Computed values

* trigonal Ga₂AlBSb₄ [P3m1, no. 156], +2% biaxial strain in the (0001) plane, other dimensions held: HSE06 hybrid DFT density of states within about 0.2 eV of the Fermi level 0.028 states/eV per atom, energy relative to the unstrained cell 9.099 meV/atom, mean in-plane stress, positive in tension 2.671 GPa
* tetragonal gallium aluminum phosphide (GaAlP₂) [P4̄m2, no. 115], +1% biaxial strain in the (001) plane: r2SCAN meta-GGA volume 20.6 Å³ per atom